With LDA, we obtain for a Baᵢ⁰ center in Ba₄PtO₆ (barium platinum oxide) in R3̄c (44-atom cell, from the pure elements) (remark: doubtful: it includes the strain energy of another functional's geometry) an E_f of 2.19 eV.
With SOGGA, we obtain for a v_{Al}⁰ center (site 2 of 6) in Al₃N₂P in Cm (36-atom cell, from the pure elements) an E_f of 4.07 eV.
Calculations on InAlBSb3 in Cm with r2SCAN+D3(BJ) yield an E_f of 0.15 eV/atom.
Calculations on the (101) face of Mg₄FeRh₅ intermetallic in P4/mmm (12.0 Å film) with MACE-MPA-0 (machine-learned potential) yield a surface energy σ of 1.91 J m-2.
Calculations on the (11-20) surface of GaAlAsSb in R3m (8.4 Å film) with PET-MAD-S 1.6 (machine-learned potential) yield a surface energy σ of 0.62 J m-2.
Calculations on MnRhCl₆ (manganese rhodium chloride) in C2 with rev-vdW-DF2 yield a largest on-site spin moment of 3.650 Bohr magnetons.
With HSE12s, we obtain for the (112̄0) face of KPF₆ in R3̄ (11.0 Å film) an electron affinity of 1.10 eV.
Calculations on ZrInN₂ (zirconium indium nitride) in P4/nmm with r2SCAN yield a D(E) averaged from about 0.4 eV below to about 0.4 eV above EF of 0.169 states/eV per atom.
With r2SCAN, we obtain for the (112̄0) face of SrHOI in P6₃mc (6.3 Å film) an electron affinity of 1.59 eV.
Calculations on Ga₃ZnPd₂Ir₄Fe₂Ti₄ in Fmm2 with r2SCAN yield a V/N of 13.9 A^3/atom.
Calculations on the (100) face of LaCo₂P₂ (lanthanum cobalt phosphide) in P4/nmm (6.0 Å film) with r2SCAN+rVV10 (remark: doubtful) yield a net magnetic moment μ of 0.23 Bohr magnetons per atom.
Calculations on the (110) surface of FeIrCo4 in Pmmm (8.2 Å film) with OFR2 (remark: not the ground state) yield a D(E) averaged from about 0.2 eV below to about 0.2 eV above EF of 1.081 states/eV per atom, a spin polarisation in the vicinity of the Fermi level of -28.49 % and a largest on-site spin moment of 2.827 Bohr magnetons.
With HSE06, we obtain for the (010) face of Ta₂Au intermetallic in Fmmm (10.6 Å film) a work function of 4.52 eV.
With r2SCAN+rVV10, we obtain for LaIrSiN in P4/nmm a D(E) averaged from about 0.4 eV below to about 0.4 eV above EF of 0.309 states/eV per atom.
Calculations on a v_{Te}⁰ center (next to 1 Hf and 2 Nb) in a sheet of Hf₂NbTe₆ (hafnium niobium telluride) (27-atom cell) with r2SCAN (remark: doubtful: the result may have an error that comes from the set-up or the analysis) yield a work function of 4.74 eV.
Calculations on the (010) face of NaBi₂NbO₆ (sodium bismuth niobium oxide) in P2₁/c (9.1 Å film) with HSE06 yield an electron affinity of 2.92 eV.